Computed values

| Compound | System | Functional | Remark | Result |
|---|---|---|---|---|
| HF-induced splitting of Zn(OH)(H2O)2-TeH (ZnTe model cluster) at its Zn–Te bond under aqueous conditions | 3 added explicit waters, c(etchant) = 1 mol/L, via initial addition of the new group to the metal | LC-ωPBE-D3(BJ)/SMD//B3LYP-D4 | this method missed its lab check; includes the metal's uptake of water; the metal may hold too few waters | Gibbs energy change ΔG for forming the prereaction complex from the separated reactants at 25 °C -34.9 kJ mol⁻¹; activation free energy from the separated reactants to the first transition state (Zn–F bond formation) at 25 °C -2.0 kJ mol⁻¹; relative free energy of the pre-cleavage intermediate carrying a new non-aqua ligand on the metal (25 °C, sum of isolated reactants set to zero) -33.8 kJ mol⁻¹; ΔG of the product complex vs. separated reactants (25 °C) 4.5 kJ mol⁻¹ |
| H2PO4⁻-induced Si–O scission of Si(NH2)(OH)2-OSiH3 (SiON cluster model) in water | 3 additional explicit water molecules, 1 M etchant, associative mechanism | ωB97M-V/C-PCM//B3LYP-D4 | this method missed its lab check | Gibbs energy change ΔG for forming the prereaction complex from the separated reactants at 25 °C 17.9 kJ mol⁻¹; Gibbs free energy of the first transition state (Si-O bond formation and H transfer) relative to the separated reactants at 25 °C 36.2 kJ mol⁻¹; G_rel of the intermediate (adduct, 25 °C, separated reactants as reference) -33.2 kJ mol⁻¹; relative Gibbs energy of TS2 (Si-O cleavage and H transfer, 25 °C, separated reactants = 0) 44.7 kJ mol⁻¹; ΔG of the product complex vs. separated reactants (25 °C) 39.7 kJ mol⁻¹ |
| aqueous Si-O bond scission in Si(NH2)(OH)2-OSiH3, a silicon oxynitride cluster, by HF in the presence of H3PO4 | 3 extra explicit H2O, [preassociated etchant] = 1 M, associative mechanism | ωB97M-V/SMD//B3LYP-D4 | this method missed its lab check | Gibbs energy change ΔG for forming the prereaction complex from the separated reactants at 25 °C -2.0 kJ mol⁻¹; activation free energy from the separated reactants to the first transition state (Si–F bond formation) at 25 °C 19.9 kJ mol⁻¹; G_rel of the intermediate (adduct, 25 °C, separated reactants as reference) -29.7 kJ mol⁻¹; Gibbs free energy of TS2 (Si–O bond cleavage with 2 H transfers) relative to the separated reactants at 25 °C 17.2 kJ mol⁻¹; ΔG of the product complex vs. separated reactants (25 °C) 13.3 kJ mol⁻¹ |
| Ge–O bond cleavage in Ge(OH)3-OGe(OH)3 (a cluster model of GeO2) by OH⁻ in aqueous solution | 1 further explicit water, etchant at 1 mol/L, associative path | r²SCAN-D4/SMD//B3LYP-D4 | this method missed its lab check; with so few waters the separated reactants lie too high, so the etchant seems too reactive | Gibbs energy change ΔG for forming the prereaction complex from the separated reactants at 25 °C -58.7 kJ mol⁻¹; Gibbs free energy of the first transition state (Ge-O bond formation and H transfer) relative to the separated reactants at 25 °C -43.2 kJ mol⁻¹; G_rel of the intermediate (adduct, 25 °C, separated reactants as reference) -65.5 kJ mol⁻¹; G(TS2) − G(separated reactants) for the Ge–O bond-breaking step at 25 °C -31.0 kJ mol⁻¹; ΔG of the product complex vs. separated reactants (25 °C) -60.1 kJ mol⁻¹ |